Computed values

| formula | theory | activation barrier from the adsorbed reactant [eV] | energy of the transition state relative to the gas-phase reactant [eV] |
|---|---|---|---|
| elementary step N2H4* + * → NH2NH* + H* on Ru(10-15) | RPBE//rev-vdW-DF2 | 0.81 | -0.39 |